| Compound | Space group | Theory | Work function [eV] |
|---|---|---|---|
| ZrPdP (101) surface | Pnma | DFT-r2SCAN | 4.50 |